Calculated properties

Q: What does r²SCAN and HSE06 give for monoclinic cobalt iodate (P2<sub>1</sub>)?
A: The elastic constant (C46) is 0.2 GPa.